First-principles data

gas-phase reaction ZrCl3I + HI → ZrCl2I2 + HCl / ωB97M-V//ωB97X-D3(BJ) / κ_Eck at 100 °C for the highest-lying TS 1.2 / κ_Eck at 200 °C for the highest-lying TS 1.1 / κ_Eck at 300 °C for the highest-lying TS 1.1 / κ_Eck at 400 °C for the highest-lying TS 1.1